At the AM05 level, ScTa2Ga4 intermetallic in I4/mmm, tetragonal shows an electronic density of states near the Fermi level (within about 0.2 eV) of 0.393 states/eV per atom.
At the SCAN level, BiVO4 in Cmcm shows a lowest photon energy hν with α ≥ 10 μm⁻¹ of 2.931 eV, a R at 589 nm of 18.28 %, an index of refraction n for 589 nm light of 2.494, an imaginary part of the refractive index at 589 nm of 0.000, an index of refraction n for 193 nm light of 2.602 and an imaginary part of the refractive index at 193 nm of 1.733. Experiment gives BiVO4 (phase not stated) a refractive index of 2.45 (single crystal, at 670 nm, mean refractive index).
At the PBEsol level, Sr2RuCuZn6 intermetallic in C2/m, monoclinic shows a bulk elastic modulus of 65 GPa.
At the MACE-MPA-0+D3(BJ) (machine-learned potential) level, magnesium manganese oxide (Mg7MnO8) in P4/mmm, tetragonal (-0.5% uniaxial strain along [110]) shows a V/N of 9.6 Å^3/atom.
At the PBEsol+DMFT level, manganese osmium silicide (MnOsSi2) in P21, monoclinic (at 6 GPa) shows a maximum long-time d-shell magnetic moment in the paramagnetic phase of 0.614 μB, a maximum short-time (τ = 0) d-shell moment of 1.919 μB and a quasiparticle mass enhancement 1/Z of 1.537.
According to r²SCAN+D3(BJ), Bi6Se4S2Te3 in C2/m, monoclinic has a calculated band gap E_g of 1.16 eV.
At the r2SCAN level, gold copper gallium sulfide (AuCu2GaS4) in I-42m, tetragonal (+2% biaxial strain in the (001) plane, other dimensions held) shows an electronic density of states near the Fermi level (within about 0.2 eV) of 0.669 states/eV per atom, a ΔE vs. the undeformed cell of 7.792 meV atom⁻¹ and an avg. in-plane stress (+ = tension) of 3.308 GPa.
According to PBEsol, RbLuO2 in R-3m (on the lattice of RbScO2) has a static ε_r of 12.5.